First-principles data

At the r2SCAN+rVV10 level, ClFO₆P₂Te (No. 143) (remark: doubtful: the cell and its end members may not have kept one structure) shows an energy of mixing from TeP2O6F2 and TeP2O6Cl2 in the P-3 structure of 1.749 meV/atom.